Computed values

Se vacancy with added H near the interface of amorphous HfO2 on monolayer WSe2, 1.6 Å from interface 1 in monolayer WSe2 | TASK (remark: one site in one model; the passivant doesn't stay bonded at the defect; its depth differs with its charge; the same calculation in HSE06 missed its lab check) | transition level above valence band of monolayer WSe2 (+1/0): 0.19 eV